| Compound | Symmetry | Case | Theory | Remark | Substitution energy E_sub [eV] |
|---|---|---|---|---|---|
| CuO | P42/mmc | Br substituting for O, 1 in 16 | HSE06 | doubtful: a missing or small moment may come from starting with too little spin, or none | 1.66 |
| intermetallic Cu6Zn | R-3 | point defect Li_Zn, sublattice concentration 1/4 | r2SCAN | - | 0.23 |